{"compound": "α-cristobalite SiO2(101) with a single-silanol density of 4.9 nm⁻²", "system": "band of the antisymmetric Hf-Cl stretch of Cl bonded to Hf (mixed with the skeletal bend at Si bonded to four O; 2 modes per cell) at the reacting site after the step Si-O-H* + HfCl4 → Si-O-HfCl3* + HCl (earlier: SiCl4 binds at O-H and loses Cl as HCl, then H2O replaces the grafted group's Cl with OH, releasing HCl (three times)), 1.6 nm² per periodic cell", "method": "rev-vdW-DF2", "remark": "not checked against measurements; the product may have lower forms; less sure, as it couples to atoms that were held", "integrated IR absorption intensity per cell, polarised along the surface normal [km/mol]": 6.6}